First-principles data

ferroelectric orthorhombic zirconia, neutral point defect Vac<sub>O</sub> (4-fold site), 24-atom cell, O-rich
functional: r2SCAN meta-GGA
remark: doubtful: it includes the strain energy of another functional's geometry
defect formation energy: 6.27 eV